| crystal | space group | functional | hole mass in the heaviest direction [mₑ] | holes' distance to the next band at their edge [eV] | electrons' least distance to the next band, among the states near their edge [eV] | holes' least distance to the next band, among the states near their edge [eV] |
|---|---|---|---|---|---|---|
| zinc-blende CoO | F-43m | r2SCAN | 3.32 | 0.25 | 0.54 | 0.12 |